Computed values

When a neutral N-site vacancy (site 7 of 8) in Al1 Ga1 In6 N8 (Pm) (32-atom host supercell) is calculated with r2SCAN meta-GGA, the average outward relaxation of the first-neighbor shell around the defect is 0.037 Å and the maximum host-atom displacement is 0.322 Å.

We ran r2SCAN meta-GGA on BaIr2BAs (I4mm) and found that its density of states within about 0.2 eV of the Fermi energy is 0.275 states/eV per atom.

When Mo substituting for Nb in HfNb2C3 (P-3m1) (1 in 8) is calculated with DFT (PBEsol), the density of states within about 0.4 eV of the Fermi energy is 0.314 states/eV per atom.

We ran r2SCAN meta-GGA on Ge4 Hf4 Ni1 Pd1 Pt2 (Cm) and found that its E_form is -0.94 eV atom⁻¹.